cubic Cl6InLiTl2 (space group Fm-3m) was studied in r²SCAN+rVV10, where its electron effective mass for density of states calculations equals 0.55 m_0, its CB effective density of states at 300 K equals 1e+19 cm⁻³, its spacing of the two lowest CBs equals 3.02 eV, its hole effective mass m_p* equals 1.7 m_0, its hole DOS effective mass equals 8.1 m_0 and its 300 K effective density of valence-band states N_V equals 5.8e+20 cm⁻³. Within GW (G₀W₀@r²SCAN), rhombohedral F6GePd (space group R-3) is found to have a theoretical band-gap energy of 5.65 eV. antiperovskite Mn3ZnN (space group Pm-3m) was studied in DFT-r2SCAN, where its average Bader volume per Mn atom equals 11.7 Å^3, its average Bader volume per Zn atom equals 16.4 Å^3 and its average Bader volume per N atom equals 9.6 Å^3. orthorhombic CuRb2S4V (space group Fddd) was studied in DFT-HSE06, where its theoretical minimum direct energy gap equals 2.59 eV and its theoretical electronic band gap E_g with SOC included equals 2.32 eV. Within r²SCAN+rVV10, hexagonal As3K2Mo3 (space group P-6m2) is found to have a mean atoms-in-molecules (AIM) charge on K of 0.77 e, a mean atoms-in-molecules (AIM) charge on Mo of 0.53 e and a mean atoms-in-molecules (AIM) charge on As of -1.04 e. tetragonal BaInMg2 (space group P4/nmm) was studied in DFT-r2SCAN, where its average Bader volume per Ba atom equals 32.1 Å^3, its average Bader volume per Mg atom equals 22.9 Å^3 and its average Bader volume per In atom equals 53.8 Å^3. tetragonal AlAuSe2 (space group P42/m) was studied in r²SCAN+SOC, where its valence-band spin splitting equals 0.00 meV, its valence-band spin-splitting coefficient α equals 0.00 eV Å, its CB spin splitting equals 0.00 meV and its spin-splitting parameter α of the conduction band equals 0.00 eV Å. monoclinic BEuO12S3 (space group C2/c) was studied in DFT-r2SCAN, where its bulk modulus equals 50 GPa. Within DFT-r2SCAN, orthorhombic AgBa3F7 (space group Cmcm) is found to have a ΔH_f of -3.55 eV/atom. Within r²SCAN+rVV10, C15H17N3O2 (space group P21) is found to have a volume per atom of 8.5 A^3/atom. tetragonal CaInYZn (space group P4mm) was studied in DFT-r2SCAN, where its Y 4d orbital occupancy per atom equals 2.4, its centroid of the occupied Y 4d PDOS (E_F = 0) equals -1.79 eV, its Zn 3d orbital occupancy per atom equals 10, its centroid of the occupied Zn 3d PDOS (E_F = 0) equals -7.24 eV, its In 5s orbital occupancy per atom equals 1.4 and its centroid of the occupied In 5s PDOS (E_F = 0) equals -5.43 eV. Sr2LaCu9 (space group R-3m) was studied in DFT-r2SCAN, where its CIELAB lightness L* equals 80, its colour parameter a* equals 2, its colour coordinate b* equals 5 and its CIELAB chroma C* equals 6.